First-principles data

At the HSE level, Zn_Si in beta-cristobalite SiO2 (space group I-42d, tetragonal) (1 of 8 replaced) shows a calculated maximum gap around the Fermi energy of 5.171 eV, a calculated energy gap between occupied and unoccupied states of 1.320 eV, a M_tot per cell of 2 μ_B and a maximum site-projected spin moment of 0.385 μ_B. As measured, undoped SiO2 (phase not stated) has a band gap of 8.6 eV (bulk).

At the HSE12s level, a (010)-oriented surface of Cd1 Hg1 Te5 Zn3 (space group Cm, monoclinic) (8.8 Å thick film) shows a calculated bandgap of 2.24 eV.

At the HSE level, a (010) film of LaRu2B2 (about 9 Å thick) shows a density of electronic states g(E) within roughly 0.2 eV on either side of the Fermi level of 0.354 states/eV per atom.

According to GGA-PBEsol, a (001)-oriented surface of Fe1 Si2 (space group P4/mmm, tetragonal) (20.4 Å thick film) has a density of electronic states g(E) within roughly 0.2 eV on either side of the Fermi level of 0.450 states/eV per atom.

At the r²SCAN level, BaCuO2 (space group P3121) shows a density of electronic states g(E) within roughly 0.4 eV on either side of the Fermi level of 0.520 states/eV per atom.

At the LDA level, I_Cl in Cd1 Cl6 Cs2 Sn1 (space group Fm-3m, cubic) (1 of 18 replaced) shows a calculated maximum gap around the Fermi energy of 1.462 eV and a calculated energy gap between occupied and unoccupied states of 1.462 eV.

At the r²SCAN level, a (11-20)-oriented surface of Ba1 Fe1 O6 Te1 (space group P312, trigonal) (10.2 Å thick film) shows a valence band maximum below the vacuum level of 6.58 eV.

At the MS-B86bl level, the (001) surface of Hf2CrN3 (space group I4/mmm) (19.7 Å film) (remark: doubtful: it includes the strain energy of another functional's geometry) shows a surface energy γ of 0.93 J/m2.

At the HSE level, a (001)-oriented surface of Nb4 Sb1 Se8 (space group F-43m, cubic) (15.8 Å thick film) shows a density of electronic states g(E) within roughly 0.2 eV on either side of the Fermi level of 0.266 states/eV per atom.

At the r2SCAN+D3(BJ)-ATM+SOC level, Li_Mg in Al3 Ca2 Mg1 Pt4 (space group P-4m2, tetragonal) (1 of 4 replaced) shows a density of electronic states g(E) within roughly 0.4 eV on either side of the Fermi level of 0.372 states/eV per atom.

At the r2SCAN+rVV10 level, neutral vanadium on the tantalum site in Pt6 Ta1 V1 (space group P4/mmm, tetragonal) (32-atom cell, chemical potentials of the pure elements) shows a ΔEf of 0.55 eV.

According to GGA-PBEsol, Au2Cu2AlIn3Te8 (space group C2) has a calculated bandgap of 0.00 eV.

According to GGA-PBEsol, Al7 Ga1 Pd8 (space group I4/mmm, tetragonal) (closely spaced dopants) has a density of electronic states g(E) within roughly 0.4 eV on either side of the Fermi level of 0.339 states/eV per atom and a pair interaction energy (negative = attractive) of -0.003 eV.

At the r²SCAN level, a (110)-oriented surface of Ag1 Cl6 Cs2 Fe1 (space group Fm-3m, cubic) (10.7 Å thick film) (remark: not the ground state) shows an E_vac − E_CBM of 5.46 eV.

At the r2SCAN+rVV10 level, Br6 Hf1 Li2 (space group P-31m, trigonal) shows a calculated bandgap of 3.74 eV.

According to TM, a (10-10)-oriented surface of Cu1 In3 Ir2 Mg3 (space group P-62m, hexagonal) (6.6 Å thick film) (remark: doubtful: it includes the strain energy of another functional's geometry) has a surface energy γ of 1.59 J/m2.